Calculated properties

At the r2SCAN+rVV10 level, scandium sesquiselenide (Sc2Se3) (Ia-3, No. 206) shows a cell volume per atom of 24 Å³/atom. At the r²SCAN level, BaScZr2N4 (R-3m, No. 166) shows a cell volume per atom of 14 Å³/atom. At the r²SCAN level, Ag4Ru6O19 (I23, No. 197) shows a cell volume per atom of 13 Å³/atom. According to r²SCAN, HfSn2 (Fddd, No. 70) has a cell volume per atom of 25 Å³/atom.